AuS, thin (10-10)-oriented layer, ≈10 Å thick, S → Te substitution at the outermost S sites | PBEsol | density of states within about 0.2 eV of the Fermi energy 0.873 states/eV per atom
tetragonal Li3Ag2 (P4/mmm), (110)-oriented surface, 6.7 Å thick layer | PBE+D4 (remark: doubtful) | density of states within about 0.2 eV of the Fermi energy 0.356 states/eV per atom
orthorhombic Ti3CN2 (Immm) | PBE | density of states within about 0.2 eV of the Fermi energy 0.366 states/eV per atom
rhombohedral TiMoNH (R3m), (11-20)-oriented surface, 4.4 Å thick layer | LDA | density of states within about 0.2 eV of the Fermi energy 0.602 states/eV per atom
α-Ti (P63/mmc) | PBE | density of states within about 0.2 eV of the Fermi energy 1.093 states/eV per atom | avg. Fermi velocity vF 2.715 10⁵ m/s
RuIrO4 (Cmmm), (010) surface, 6.3 Å film | LDA | density of states within about 0.2 eV of the Fermi energy 0.618 states/eV per atom
In2GaTe2Se (P3m1) | PBEsol | density of states within about 0.2 eV of the Fermi energy 0.372 states/eV per atom
Ta2VC3 (Immm), (010) surface, 10.9 Å film | optB88-vdW | density of states within about 0.2 eV of the Fermi energy 0.464 states/eV per atom
η2-AlCu (C2/m), (010)-oriented surface, 8.0 Å thick layer | r2SCAN | density of states within about 0.2 eV of the Fermi energy 0.329 states/eV per atom
orthorhombic HfZrTiN3 (Imm2) | rVV10 | density of states within about 0.2 eV of the Fermi energy 0.383 states/eV per atom
tetragonal LaAgSb2 (P4/nmm), (100)-oriented surface, 6.6 Å thick layer | PBEsol | density of states within about 0.2 eV of the Fermi energy 0.572 states/eV per atom
TaNbC2 (P-6m2) | BLYP | density of states within about 0.2 eV of the Fermi energy 0.419 states/eV per atom | avg. Fermi velocity vF 6.296 10⁵ m/s
monoclinic WReSe4 (Cm), two-dimensional (2D) nanosheet, 1L | r2SCAN | density of states within about 0.2 eV of the Fermi energy 0.357 states/eV per atom
orthorhombic NiNb2S5 (Cmcm), two-dimensional (2D) nanosheet, 2L | PBE | density of states within about 0.2 eV of the Fermi energy 0.216 states/eV per atom
monoclinic PdPtTe2 (P21/m) | rev-vdW-DF2 | density of states within about 0.2 eV of the Fermi energy 0.571 states/eV per atom
orthorhombic ScTaFe (Fmmm), (110)-oriented surface, 4.5 Å thick layer | PBEsol (remark: doubtful) | density of states within about 0.2 eV of the Fermi energy 1.147 states/eV per atom
trigonal GeSi4C (P3m1), (11-20)-oriented surface, 5.4 Å thick layer | PBE | density of states within about 0.2 eV of the Fermi energy 0.217 states/eV per atom
monoclinic MnRhP4 (P2/m), (110)-oriented surface, 7.3 Å thick layer | PBE+rVV10L (remark: doubtful) | density of states within about 0.2 eV of the Fermi energy 0.668 states/eV per atom
orthorhombic TaNb (Cmmm), (010)-oriented surface, 13.9 Å thick layer | PBEsol | density of states within about 0.2 eV of the Fermi energy 1.353 states/eV per atom
trigonal B2CTe (P3m1) | LDA | density of states within about 0.2 eV of the Fermi energy 0.258 states/eV per atom | avg. Fermi velocity vF 6.336 10⁵ m/s
tetragonal CsNaAu2 (P4/mmm) | PBE | density of states within about 0.2 eV of the Fermi energy 0.079 states/eV per atom
Ti4VN5 (Immm) | r2SCAN | density of states within about 0.2 eV of the Fermi energy 0.513 states/eV per atom
orthorhombic IrNiGeSi (Pmc21), (010)-oriented surface, 5.9 Å thick layer | r2SCAN (remark: doubtful) | density of states within about 0.2 eV of the Fermi energy 0.511 states/eV per atom
Ga3N2As (I-4m2), (100) surface, 5.3 Å film | PBE+D3(BJ) | density of states within about 0.2 eV of the Fermi energy 0.147 states/eV per atom